First-principles data

NdCo2P2 (space group I4/mmm) was studied in r2SCAN, where its volume equals 14.9 Å³ per atom.